Calculated properties

| Compound | Case | Functional | Remark | Mean phonon-defect scattering rate (2 THz) [ns⁻¹] | Mean phonon-defect scattering rate (3 THz) [ns⁻¹] | Mean phonon-defect scattering rate (4 THz) [ns⁻¹] | Mean phonon-defect scattering rate (6 THz) [ns⁻¹] | Mean phonon-defect scattering rate (8 THz) [ns⁻¹] | Mean phonon-defect scattering rate (12 THz) [ns⁻¹] |
|---|---|---|---|---|---|---|---|---|---|
| 4H-SiC | vacancy on the C sublattice, polytype 4H, site C_h, q = +2, N$_{def}$ = 1E20 cm^-3, carrier scattering excluded | HSE06 (partly with r2SCAN force constants) + T-matrix and Boltzmann transport | the same calculation in r2SCAN missed its lab check on dopants that give free carriers; the defect's scattering is probably a little low; from a small supercell, whose images affect the defect strongly; a lower structure may have been missed; this charge state may not be the stable one | 0.54 | 3.7 | 22 | 290 | 100 | 99 |